- wurtzite ZnTe (P63mc), +1.5% uniaxial deformation along [11-20]: DFT (r2SCAN) a-axis length 4.311 Å, unit-cell parameter c 7.079 Å, ρ 5.569 g cm⁻³, mean nearest-neighbour distance 2.647 Å, shortest Zn–neighbor distance in the first coordination shell 2.647 Å, maximum first-shell bond length around zinc 2.658 Å [measured: unstrained ZnTe (F-43m): density = 5.64 g/cm³ (300 K); unstrained ZnTe (wurtzite, P63mc): a = 4.31, c = 7.09 Å (298 K)]
- Co2ZnSn (Fm-3m), +2.4% biaxial strain in the (110) plane, other dimensions held: hybrid DFT (HSE06) N(E) within ~0.2 eV of EF 0.470 states/eV per atom, DOS spin polarization near EF -55.39 %, max. atomic spin moment ms 1.863 Bohr magnetons
- Ga4PAs2Sb (I-4), -3% uniaxial strain along [110]: LC-ωPBE (remark: without LO-TO splitting) ω_max(Γ) 392 cm-1
- LiYPtSi (F-43m): RPA@r2SCAN ΔEf -0.83 eV atom⁻¹